Simulation summary

Formula  Theory  Activation entropy ΔS‡ at 298 K and 1 bar for the singlet pathway from isolated reactants [J/(mol K)]  Change in zero-point energy on going from the free reactants to the singlet transition state [kJ mol⁻¹]
ligand redistribution SiH$_3$N(CH$_3$)$_2$(g) + BBr$_3$(g) → SiH$_2$BrN(CH$_3$)$_2$(g) + BHBr$_2$(g)  ωB97X-D3(BJ)  -185.3  10.6